Computed values

hydroxylated monoclinic ZrO<sub>2</sub>(-111) surface (4.5 bridging OH/nm²), surface Zr atom (bonded to 6 O and H; 1.3 Å below the adsorbate-free surface's top heavy atom) beside reacted B2H6 (rearranged), at a coverage of 0.75/nm² | HSE06 ΔSCF on r²SCAN+rVV10 geometries (remark: its lab check passed, but had no case like this; other products may be lower; less sure for a transition metal in a compound) | Zr 3d5/2 binding energy shift relative to the substrate peak: 0.44 eV